{"compound": "TiTaB2", "space_group": "Amm2", "method": "DFT-HSE06", "near-Fermi-level density of states (DOS, window half-width ≈ 0.2 eV) [states/eV per atom]": 0.297, "mean carrier speed at the Fermi energy [10⁵ m/s]": 6.040, "G_Hill [GPa]": 221.6, "isotropic Young's modulus in the Voigt–Reuss–Hill (VRH) scheme [GPa]": 521.2, "isotropic Poisson ratio (VRH)": 0.176, "polycrystalline P-wave velocity [km s⁻¹]": 7.646}
{"compound": "Ta2WRh", "space_group": "Fm-3m", "method": "DFT-r2SCAN", "near-Fermi-level density of states (DOS, window half-width ≈ 0.2 eV) [states/eV per atom]": 0.872, "mean carrier speed at the Fermi energy [10⁵ m/s]": 3.782}
{"compound": "Sr2AgAuO4", "space_group": "C2/m", "system": "-0.5% biaxial strain in the (100) plane", "method": "TASK", "computed smallest valence-to-conduction band gap at the same k-point [eV]": 1.454}
{"compound": "RuIn3", "space_group": "P42/mnm", "system": "+2.4% equibiaxial strain in (110)", "method": "DFT-HSE06", "computed energy band gap [eV]": 0.48}
{"compound": "CaCdAsH", "space_group": "P63mc", "system": "+1.5% [11-20] uniaxial strain", "method": "optB88-vdW", "computed energy band gap [eV]": 1.09}
{"compound": "BaSr2CaTa2O9", "space_group": "P-3m1", "method": "DFT-r2SCAN", "formation enthalpy [eV atom⁻¹]": -3.30}
{"compound": "InGaAl2N4", "space_group": "Pmm2", "method": "DFT-PBEsol", "remark": "without LO-TO splitting", "ω_max(Γ) [cm-1]": 702}
{"compound": "CaRuCoSi2", "space_group": "I-4m2", "method": "MACE-MPA-0 (machine-learned potential)", "remark": "without LO-TO splitting", "ω_max(Γ) [cm-1]": 360}
{"compound": "Sn3TeSe5", "space_group": "R3", "method": "r2SCAN+rVV10", "computed energy band gap [eV]": 0.58}
{"compound": "SnWO5", "space_group": "Amm2", "system": "on the lattice of IrWO5", "method": "DFT-r2SCAN", "computed energy band gap [eV]": 0.00}
{"compound": "PdCuSi2", "space_group": "P4/mmm", "method": "SCAN+rVV10", "near-Fermi-level density of states (DOS, window half-width ≈ 0.2 eV) [states/eV per atom]": 0.376}
{"compound": "orthorhombic Ag3Sn", "system": "-1.5% [010] uniaxial strain", "method": "DFT-HSE06", "energy difference ΔE with respect to the unstrained lattice [meV/atom]": 1.120, "axial stress under uniaxial loading (tensile positive) [GPa]": -1.361}
{"compound": "Ca2NI", "space_group": "P63/mmc", "system": "+3% biaxial strain in the (10-10) plane, other dimensions held", "method": "DFT (LDA)", "computed smallest valence-to-conduction band gap at the same k-point [eV]": 2.393}
{"compound": "HfTiTe4", "space_group": "P2/m", "method": "HSE06+D3(BJ)", "lowest zone-centre optic mode frequency (negative when imaginary) [cm-1]": 71.06}
{"compound": "Ga4PAs3", "space_group": "P-43m", "method": "PET-MAD-S 1.6 (machine-learned potential)", "lattice thermal conductivity (κ_xx + κ_yy + κ_zz)/3 at 300 K [W m⁻¹ K⁻¹]": 31.08, "κ_l,avg (300 K, no isotope scattering) [W m⁻¹ K⁻¹]": 31.69}
{"compound": "Co2CuSn", "space_group": "P4/mmm", "method": "DFT-PBEsol", "mean atomic volume [Å³ per atom]": 12.6}
{"compound": "NbRh3In2", "space_group": "P4/mmm", "method": "MS-PBEl", "mean atomic volume [Å³ per atom]": 16.2}
{"compound": "CsRb2KH4", "space_group": "P4/mmm", "system": "-4.5% biaxial strain in the (001) plane", "method": "DFT-r2SCAN", "computed smallest valence-to-conduction band gap at the same k-point [eV]": 2.512}
{"compound": "Mg2Sn3", "space_group": "R-3m", "method": "DFT-PBEsol", "mass density [g/cm³]": 5.534, "mean nearest-neighbour distance [angstrom]": 3.137, "unit-cell edge length a [angstrom]": 3.314, "cell parameter along the c axis [angstrom]": 38.32, "avg. NN distance at the Sn site (12 neighbors) [angstrom]": 3.272}
{"compound": "AgMnInSe3", "space_group": "P1", "method": "DFT-HSE06", "maximum spin magnetic moment on a single atom [μ_B]": 4.517}
{"compound": "La4Ti3O12", "space_group": "R-3", "system": "-1.2% equibiaxial strain in (11-20)", "method": "r2SCAN+rVV10+SOC", "energy difference ΔE with respect to the unstrained lattice [meV/atom]": 3.513, "average in-plane normal stress (+ tensile, − compressive) [GPa]": -3.925}
{"compound": "AlSbO4", "space_group": "P3121", "method": "r2SCAN+D4", "static dielectric constant ε_0": 5.7, "experiment": "AlSbO4 (P42/mnm): static permittivity 6.3 (ceramic, at 4 GHz)"}
{"compound": "PtAuBi3", "space_group": "P21/m", "system": "same cell size and shape as NiAuBi3", "method": "DFT-HSE06", "computed energy band gap [eV]": 0.00}
{"compound": "Cu2Ga2SeTe3", "space_group": "C2", "method": "PET-OMat-S (machine-learned potential)", "remark": "without LO-TO splitting", "ω_max(Γ) [cm-1]": 207}
{"compound": "Cd5ZnS4Se2", "space_group": "Cm", "method": "PET-OMat-S (machine-learned potential)", "formation enthalpy [eV atom⁻¹]": -0.65}
{"compound": "CdZn4Se3Te2", "space_group": "Imm2", "method": "PET-OMat-S (machine-learned potential)", "remark": "without LO-TO splitting", "ω_max(Γ) [cm-1]": 211}
{"compound": "Rb2SnGeSbBi", "space_group": "Cm", "method": "DFT-PBEsol", "mass density [g/cm³]": 5.244, "mean nearest-neighbour distance [angstrom]": 3.080, "unit-cell edge length a [angstrom]": 27.84, "unit-cell edge length b [angstrom]": 4.357, "cell parameter along the c axis [angstrom]": 7.507, "cell angle beta (conventional cell) [degrees]": 105.4}
{"compound": "MgLu2O4", "space_group": "Cmce", "method": "DFT-r2SCAN", "formation enthalpy [eV atom⁻¹]": -3.42}
{"compound": "ZrIn2Al", "space_group": "I-4m2", "method": "SevenNet-0 (machine-learned potential)", "C11 [GPa]": 96.52, "C12 [GPa]": 99.70, "C13 [GPa]": 54.20, "C33 [GPa]": 122.7, "C44 [GPa]": 17.34}
{"compound": "YSeF", "space_group": "P-6m2", "method": "DD-RSH-CAM", "computed energy band gap [eV]": 2.69}
{"compound": "δ-WC", "system": "+3% (11-20) biaxial strain, out-of-plane dimension fixed", "method": "DFT-PBEsol", "remark": "without LO-TO splitting", "ω_max(Γ) [cm-1]": 569}
{"compound": "Fe4Al3GaGe4", "space_group": "I4mm", "method": "DFT-PBEsol", "near-Fermi-level density of states (DOS, window half-width ≈ 0.4 eV) [states/eV per atom]": 0.645}